## fluorinated bixbyite Y2O3(111), with 9.3 F per nm², recoil ejection of O from the surface, kick along the outward normal to the O atom, which has 3 O-Y bonds to the surface and lies 0.35 Å below the highest atom, 1.94 nm² cell at 0 K, one trajectory after a recoil of 10.97 eV
r2SCAN molecular dynamics results
peak pull-back force F_max(O): 5.08 eV/Å
O height change z − z_0 at the peak restoring force: 1.16 Å
ejection angle from the surface normal as the O clears the surface: 13 °
parallel kinetic energy E_∥ of O on clearing the surface: 0.08 eV
slab kinetic energy at the moment of O escape: 0.30 eV
largest slab-atom displacement at the moment the ejected O comes clear: 0.24 Å